Computed values

We ran r²SCAN+rVV10, for the best-conducting or the mean polarisation on LaCl [P63/mmc] (wavelength: 633, thickness: 10) and found that its energy of the lowest plasmon for the best-conducting or the mean polarisation is 5.30 eV.
We ran Boltzmann equation in r²SCAN on zinc-blende GaN [F-43m] (temperature: 300) and found that its mean lattice thermal conductivity in r2SCAN at 300 K is 224 W/(m K), its lattice thermal conductivity in its worst direction at 300 K by the Boltzmann equation in r2SCAN is 223.96 W/(m K), its ratio of the best direction's lattice thermal conductivity to the worst's at 300 K by the Boltzmann equation in r2SCAN is 1.00, its mean width of the phonons, as a share of their frequency, at 300 K by the Boltzmann equation in r2SCAN is 0.2 % and its share of the lattice thermal conductivity that is tunnelling between modes at 300 K by the Boltzmann equation in r2SCAN is 1 %. In experiments on GaN (wurtzite, P63mc), the thermal conductivity is 2.3 W/(cm K).
We ran r²SCAN+D4 on I$_3$Li [R32, rhombohedral] and found that its volume is 56.9 Å³/atom.
When B$_4$HfMn [P6/mmm, hexagonal] is calculated with DFT (r2SCAN), the volume is 8.9 Å³/atom.